Simulation summary

Compound & Space group & Functional & in-plane electron effective mass m*$_{ab}$ [mₑ] & Electron effective mass along [001] [mₑ] \\
\hline
CuCoFeF6 & P42nm & r2SCAN+U & 9.5 & 4.7 \\